At the PBEsol level, the (11-20) face of hexagonal Cr4ZnC2P (P-6m2) (thickness t = 7.2 Å) shows a nearest-neighbor distance averaged over all atoms of 2.033 Å, a film thickness (nucleus to nucleus) of 6.429 Å and a shortest interatomic contact of 1.872 Å.

According to r2SCAN, the (110) face of tetragonal TaIr (I41/amd) (thickness t = 9.6 Å) has a work function φ of 3.8 eV.

According to SCAN, tetragonal PtAuAl4 (P4/mmm) has a density of states N(E) averaged over approximately EF ± 0.4 eV of 0.351 states/eV per atom.

According to r2SCAN+rVV10, orthorhombic NbCoB2 (Pnma) has a density of states N(E) averaged over approximately EF ± 0.4 eV of 0.497 states/eV per atom.

At the HSE06 level, neutral Sr_i in triclinic SrLaGa2 (P-1) (cell size N_atoms = 32) shows a density of states N(E) averaged over approximately EF ± 0.4 eV of 0.484 states/eV per atom.

According to PBEsol, As_Ge in tetragonal CaAu2Ge2 (I4/mmm) (1 of 10 replaced) has a substitution energy E_sub of 0.1 eV.

According to WC, neutral Li_Sb in orthorhombic Rb2Li4SbBi (Pmm2) (cell size N_atoms = 32) (remark: doubtful: the moment doesn't fit the electron count, so bands are partly filled on this k-mesh) has a net μ_spin per cell of 1.752 μ_B and a largest on-site spin moment of 0.326 μ_B.

According to HISS, neutral V_In in a sheet of InNbO3 (cell size N_atoms = 30) (remark: doubtful) has a computed largest gap near EF of 2.100 eV.

According to HSE06, the (100) face of orthorhombic BaCaZnBi2 (Cmc21) (thickness t = 9.5 Å) has a surface formation energy of 0.6 J/m2.

According to PBEsol, neutral V_Te in rhombohedral KBiSTe (R3m) (cell size N_atoms = 28) has a computed largest gap near EF of 1.162 eV and a computed energy of the lowest unoccupied state relative to the highest occupied state of 1.162 eV.

At the HSE06 level, Ge_Ga (site 2 of 2) in monoclinic InGa2Al3Sb6 (Cm) (1 of 6 replaced) (remark: doubtful: it includes the strain energy of another functional's geometry) shows a substitution energy E_sub of 1.4 eV.

According to TASK, P_S (site 3 of 4) in trigonal Mg3Zn3S4Se2 (P3m1) (6.25% P doping) (remark: doubtful: the moment doesn't fit the electron count, so bands are partly filled on this k-mesh) has a net μ_spin per cell of 0.843 μ_B and a largest on-site spin moment of 0.232 μ_B.

According to WC, neutral V_Pt in rhombohedral Pt2CuZn (R-3m) (relative to the pure elements, supercell of 36 atoms) (remark: doubtful: it includes the strain energy of another functional's geometry) has an E_f of 2.1 eV.

At the r2SCAN level, monoclinic FeMn2Pd2Ni3 (P2/m) (remark: not the ground state) shows an atomic volume of 13 Å³/atom.

According to r2SCAN, a neutral Al vacancy (site 2 of 2) in TiRu5Al4 (P4/mmm) (40-atom cell) has a mean radial displacement of the defect's first coordination shell (positive outward) of -0.075 Å and a maximum atomic displacement in the host lattice of 0.102 Å.

According to PBEsol, the (100) face of monoclinic BaPt2GeBi (P21/m) (thickness t = 9.5 Å) has a surface formation energy of 0.7 J/m2.

According to r2SCAN, the (11-20) face of trigonal Pb2CdSeTe2 (P3m1) (thickness t = 10.9 Å) has a surface formation energy of 0.3 J/m2.

According to HSE06, a neutral Ni-on-In antisite in NiAgIn4 (P4/mmm) (24-atom cell) has a density of states N(E) averaged over approximately EF ± 0.4 eV of 0.370 states/eV per atom.

At the HSE06 level, a neutral O vacancy (site 1 of 5) in CoBiAsO5 (P-1) (32-atom cell, from the pure elements) (remark: doubtful: it includes the strain energy of another functional's geometry) shows an E_f of 2.6 eV.

According to r2SCAN+rVV10, Ga_Al (next to 2 Co and 6 Fe) in orthorhombic FeCoAl2 (Pmma) (1 of 16 replaced) (remark: doubtful: the cells may be in different spin or electronic states, so their differences needn't come from the stated change) has a density of states N(E) averaged over approximately EF ± 0.4 eV of 0.474 states/eV per atom, a spin polarization near EF of -25.79 %, a net μ_spin per cell of 6.863 μ_B and a largest on-site spin moment of 1.898 μ_B.

At the HSE06 level, neutral He_i in tetragonal Cu2InO4 (I41/a) (cell size N_atoms = 28) shows a net μ_spin per cell of 3.999 μ_B and a largest on-site spin moment of 0.658 μ_B.

According to PBEsol, neutral La_Mg in cubic MgLa7 (Fm-3m) (cell size N_atoms = 32) has a density of states N(E) averaged over approximately EF ± 0.4 eV of 1.361 states/eV per atom.

According to r2SCAN+SOC, N substituting for C (site 1 of 2) in Ta4GaC3 (P63/mmc) (5.56% N) has a density of states N(E) averaged over approximately EF ± 0.4 eV of 0.299 states/eV per atom.

At the r2SCAN level, a (10-10) slab of Ca3IrAl3Si2 (thickness: approx. 12 Å, indexing: ordered cell, substitution: Sr for outermost Ca) shows a work function φ of 2.4 eV.